Calculated properties

When amorphous Ge21Sb15Te29Se35 is calculated with r2SCAN (remark: a learned potential made the glass), the static dielectric constant is 19.8.
When amorphous As9Se41S50 is calculated with r2SCAN (remark: a learned potential made the glass), the static dielectric constant is 6.10.
When amorphous 70.1SiO2·19.5Na2O·10.4Al2O3 is calculated with r2SCAN (remark: a learned potential made the glass), the static dielectric constant is 5.87.
We ran r2SCAN on amorphous Si0.57Y0.3Mg0.13O0.607N0.742 (remark: a learned potential made the glass) and found that its static dielectric constant is 12.7.
We ran r2SCAN on amorphous Ge5Si20Te45Se30 (remark: a learned potential made the glass) and found that its static dielectric constant is 11.9.
We ran r2SCAN on amorphous 90.1SiO2·9.9P2O5 (remark: a learned potential made the glass) and found that its static dielectric constant is 4.06.
We ran r2SCAN on amorphous Ge36Te29Se35 (remark: a learned potential made the glass) and found that its static dielectric constant is 16.5.
When amorphous 29.7B2O3·26.6Na2O·43.8SiO2 is calculated with r2SCAN (remark: a learned potential made the glass), the static dielectric constant is 5.38.
We ran r2SCAN on amorphous Si30Te70 (remark: a learned potential made the glass) and found that its static dielectric constant is 10.3.
We ran r2SCAN on amorphous As15Sb40Te12Se33 (remark: a learned potential made the glass) and found that its static dielectric constant is 34.7.
When amorphous 66.7PbO·33.3Ta2O5 is calculated with r2SCAN (remark: a learned potential made the glass), the static dielectric constant is 22.4.
When amorphous 72SiO2·12.8P2O5·9.1B2O3·6.1ZrO2 is calculated with r2SCAN (remark: a learned potential made the glass), the static dielectric constant is 4.33.
When amorphous 62.9SiO2·14.3La2O3·22.9TiO2 is calculated with r2SCAN (remark: a learned potential made the glass), the static dielectric constant is 10.6.
We ran r2SCAN on amorphous Zn69W19Sn12 oxide (remark: a learned potential made the glass) and found that its static dielectric constant is 16.5.
We ran r2SCAN on amorphous In60Ga40 oxide (remark: a learned potential made the glass) and found that its static dielectric constant is 16.4.
When amorphous Ge18Se82 is calculated with r2SCAN (remark: a learned potential made the glass), the static dielectric constant is 7.65.
We ran r2SCAN on amorphous Si0.5Y0.38Al0.12O1.384N0.244 (remark: a learned potential made the glass) and found that its static dielectric constant is 11.1.
When amorphous 90TiO2·10SiO2 is calculated with r2SCAN (remark: a learned potential made the glass), the static dielectric constant is 28.8.
We ran r2SCAN on amorphous Ge24Sb36Se40 (remark: a learned potential made the glass) and found that its static dielectric constant is 23.4.
When amorphous 90.1HfO2·9.9Lu2O3 is calculated with r2SCAN (remark: a learned potential made the glass), the static dielectric constant is 19.0.
We ran r2SCAN on amorphous Hf80La20 oxide (remark: a learned potential made the glass) and found that its static dielectric constant is 21.2.
We ran r2SCAN on amorphous Zn45Ge30W14In11 oxide (remark: a learned potential made the glass) and found that its static dielectric constant is 12.0.
When amorphous 82.4SiO2·10.6Al2O3·7.1B2O3 is calculated with r2SCAN (remark: a learned potential made the glass), the static dielectric constant is 4.04.
When amorphous Sn62Ge30In8 oxide is calculated with r2SCAN (remark: a learned potential made the glass), the static dielectric constant is 14.3.